Simulation summary

[PBEsol] ordered In₀.₈Ga₀.₂Sb (Imm2, orthorhombic): length of lattice vector a = 4.566 angstrom, b lattice parameter = 22.77 angstrom, unit-cell edge length c = 6.421 angstrom, ρ = 5.659 g/cm3, mean nearest-neighbour distance = 2.755 angstrom, minimum interatomic distance = 2.656 angstrom
[PBE] w-BN (P63mc): length of lattice vector a = 2.553 angstrom, unit-cell edge length c = 4.222 angstrom [experiment: a = 2.55, c = 4.213 Å (w-BN, 298 K, X-ray structural analysis)]